First-principles data

Task: estimate the r²SCAN+rVV10 result for HfCl4 adsorbed on a full inhibitor layer of butyltrihydroxysilane (bound by Si(nBu)(OH)3 + OH* → SiC4H11O3* + H2O; 4.2 per nm²) on amorphous HfO2 with 6.7 OH per nm² (1.19 nm² cell) (remark: not checked against measurements; includes a rearrangement of the surface; one patch of a glass that a learned potential made; the reference layer relaxed to a lower form).
Answer: molecular ΔE_ads (negative for binding) -0.57 eV